First-principles data

crystal; symmetry; method; result
Zr2AuC; Cmcm; DFT-r2SCAN; "elastic constant C44 68.5 GPa; elastic constant C55 81.6 GPa; elastic constant C66 16.5 GPa"
MgZrSe3; P21/m; r²SCAN+rVV10; "elastic constant C11 73.1 GPa; elastic constant C12 23.9 GPa; elastic constant C13 36.7 GPa; elastic constant C22 108 GPa; elastic constant C23 26.0 GPa; elastic constant C33 100 GPa"
stannic pyrophosphate; P21/c; DFT-r2SCAN; "elastic constant C11 88.4 GPa; elastic constant C12 -1.7 GPa; elastic constant C13 22.5 GPa; elastic constant C22 91.1 GPa; elastic constant C23 56.4 GPa; elastic constant C33 89.0 GPa"
Sc3OsC4; C2/m; DFT-r2SCAN; elastic constant C46 2.1 GPa
MgPd5Au2; I4/mmm; DFT-r2SCAN; "elastic constant C11 237 GPa; elastic constant C12 98.4 GPa; elastic constant C13 143 GPa; elastic constant C33 201 GPa; elastic constant C44 75.6 GPa; elastic constant C66 35.0 GPa"
BaMn2FeSi2O9; C2; r²SCAN+U; "elastic constant C11 128 GPa; elastic constant C12 65.9 GPa; elastic constant C13 65.4 GPa; elastic constant C22 243 GPa; elastic constant C23 90.3 GPa; elastic constant C33 255 GPa"
Sr5LaTe6; C2/m; r²SCAN+rVV10; "elastic constant C11 70.8 GPa; elastic constant C12 20.0 GPa; elastic constant C13 29.6 GPa; elastic constant C22 71.3 GPa; elastic constant C23 29.8 GPa; elastic constant C33 61.2 GPa"
GdFe2B2; I4/mmm; DFT-r2SCAN; "elastic constant C11 222 GPa; elastic constant C12 173 GPa; elastic constant C13 78.8 GPa; elastic constant C33 184 GPa; elastic constant C44 103 GPa; elastic constant C66 157 GPa"